- Cs2RbMg3H9 (space group R-3m): r2SCAN+SOC ΔHf -0.3 eV atom⁻¹
- RaAuSF (space group P4/nmm): GGA-PBEsol ΔHf -1.8 eV atom⁻¹
- InAl4PAs4 (space group Cm): GGA-PBEsol ΔHf -0.4 eV atom⁻¹
- WSc5YO12 (space group P1): r²SCAN ΔHf -3.6 eV atom⁻¹
- TaWV2Ge2 (space group P4mm): OFR2 ΔHf -0.2 eV atom⁻¹
- ZnHg2Cd3S6 (space group P3m1): DFT-LDA ΔHf -0.5 eV atom⁻¹
- GaIn3S2Se4 (space group P1): r2SCAN+SOC (remark: doubtful: it includes the strain energy of another functional's geometry) ΔHf -0.7 eV atom⁻¹
- ZnCaSe2 (space group R-3m): HSE ΔHf -1.3 eV atom⁻¹
- Sn3PbTe3Se (space group Amm2): r²SCAN ΔHf -0.4 eV atom⁻¹
- Ag2NaIrH6 (space group Fm-3m): RPA@r2SCAN ΔHf 0.1 eV atom⁻¹
- TiTe (space group P-6m2): RPA@r2SCAN ΔHf -0.7 eV atom⁻¹
- Y2SH4 (space group R-3m): HSE ΔHf -1.2 eV atom⁻¹
- AlInAg2S2Se2 (space group P1): HSE ΔHf -0.7 eV atom⁻¹
- ZnMgSi (space group F-43m): r2SCAN+rVV10 ΔHf 0.0 eV atom⁻¹
- Mo2P3 (space group P-6m2): mBEEF ΔHf -0.5 eV atom⁻¹
- CsRb2As (space group Fm-3m): HSE ΔHf -0.3 eV atom⁻¹